| Crystal | Case | Theory | Remark | Result |
|---|---|---|---|---|
| methylated amorphous SiO2 (a model of SiOCH), with 2.8 Si-CH3 and 1.4 OH per nm² | benzenethiol adsorbed, 1.45 nm² cell | r²SCAN+rVV10 | one patch of a glass that a learned potential made; the slab may have a lower form | closest approach of the molecule's S to any surface H atom 2.50 angstrom; adsorbate net charge from Bader analysis 0.05 e |
| low-density a-InGaZnO4 model with ρ = 5.24 g·cm⁻³ | Zn atom (neighbours O at 1.94 and 2.00 Å; H at 1.55 Å; nearest metal In at 2.93 Å; 1.55 Å from the defect) at an O vacancy holding one H (charge 0; as H on metal; the missing O was bonded to 1 In, 1 Ga and 1 Zn; nearest metals Zn at 2.1 Å, Ga at 2.2 Å, In at 2.3 Å, Zn at 2.8 Å and In at 3.0 Å) | HSE06 on r²SCAN geometries | not checked against measurements; a learned potential made the glass; the isotropic part lacks core polarization; this form is never the stable one in HSE06 | ⁶⁷Zn Fermi contact coupling constant -9.5 MHz; zinc-67 principal hyperfine parameter A of smallest magnitude -6.3 MHz; ⁶⁷Zn hyperfine coupling Ayy (intermediate-magnitude principal value) -10.4 MHz; largest-magnitude ⁶⁷Zn A-tensor principal component -12.0 MHz |